First-principles data

TlNiO3 (thallium nickelate) in Pnma, orthorhombic by PBEsol+DMFT → largest lasting moment of a d shell in the paramagnet 0.659 μB, largest instantaneous moment of a d shell 1.388 μB, mass enhancement of the quasiparticles 2.686
V4Au2CN in P-3m1 by r2SCAN → volume 12.3 Å³/atom
beryllium zinc telluride (BeZnTe2) in I-42d, tetragonal, (110) surface plane, 6.2 Å film by HSE06 → ionization energy 5.88 eV
2H-tantalum disulphide in P63/mmc, hexagonal, La dopant on a Ta site (La_Ta), 1 in 8 by r²SCAN+D3(BJ) → substitution energy 0.92 eV
La-Ni-Au compound LaNiAu2 in Cmcm, orthorhombic, (001) surface plane, 11.2 Å film by vdW-DF-C09 → work function 4.10 eV
BaMn2As2 (barium manganese arsenide) in I4/mmm, tetragonal, Sr dopant on a Ba site (Sr_Ba), 1 in 5 by PET-OMat-S (machine-learned potential) → substitution energy 0.09 eV
ZrTeS2 in Pm, monoclinic by HSE06+D3(BJ) (remark: doubtful: it includes the strain energy of another functional's geometry) → formation energy -1.22 eV/atom
yttrium scandium indium nitride (Y2ScInN4) in C2/m, monoclinic, Cd dopant on an In site (Cd_In), 1 in 4 by r2SCAN → substitution energy 1.69 eV
Sc2Ge2Se5(010) in Cm, monoclinic, 10.9 Å film by HSE06 → ionization energy 5.45 eV
HT-TiPtGe in Pnma, orthorhombic by BEEF-vdW (remark: doubtful: it includes the strain energy of another functional's geometry) → formation energy -0.72 eV/atom
Sc-Ni-Ga compound Sc3Ni2Ga in P4/mmm, tetragonal by r2SCAN → density of states within about 0.4 eV of the Fermi level 0.617 states/eV per atom
W-Ir-Ni compound W5Ir4Ni in P4/mmm, tetragonal, (110) surface plane, 7.7 Å film by LDA → work function 5.07 eV